First-principles data

At the r2SCAN+rVV10 with HSE06 band edges level, BaTiO3(100) [Amm2] covered by WSe2(0001) [P63/mmc] shows a valence band offset ΔE_v (positive if lower in BaTiO3) of 1.97 eV and a conduction band offset ΔE_c (positive if lower in BaTiO3) of -0.13 eV.